formula, space group, system, functional, remark, work function [eV]
Cu₄Ni₄Zn(001) slab, I4/mmm, 7.1 Å film, LDA, -, 5.12
Ge₂MoSi₄Ta₂(001) slab, C2, 13.2 Å film, PBEsol, -, 4.17
Al₃NiY₃Zn₂(10-10) slab, P-62m, 6.0 Å film, PBEsol, -, 3.03
TaIr, P4/mmm, "(110) surface, 8.1 Å film", PBEsol, -, 4.76
Cr₂O₈Sr₃(100) slab, C2, 12.9 Å film, LDA, -, 2.96
ordered Ta₀.₇₅Nb₀.₂₅P(100) slab, Imm2, 8.2 Å film, PBEsol, -, 4.21
YbPb3, -, "(111) film, about 8 Å thick, with In for the outermost Pb", LDA, -, 3.89
Al₁₂Si(001) slab, Im-3, 11.4 Å film, v2-sregTM, -, 4.09
AgBiMg, -, "thin (110)-oriented layer, about 12 Å thick, with Cu for the outermost Ag", optB88-vdW, doubtful, 4.03
AlIr₂SbTa₂(110) slab, I-42d, 4.3 Å film, PBEsol, -, 4.46
CN₅Nb₂Ti₄(100) slab, C2/m, 4.5 Å film, HSEsol, -, 3.02
AuSnSb2, Cmmm, "(100) surface, 8.8 Å film", LDA, -, 4.73
Nb5Fe, Cmmm, "(100) surface, 6.8 Å film", PBEsol, -, 4.67
Ca2ScO3, -, "(001) film, about 10 Å thick ({110} on the underlying cubic axes), with Sr for the outermost Ca", HSE12s, -, 3.19
AlCaSiZn₂(100) slab, I-4m2, 6.0 Å film, r2SCAN, -, 3.97
ordered InP₀.₂₅As₀.₇₅(11-20) slab, R-3m, 9.9 Å film, MS0, -, 4.66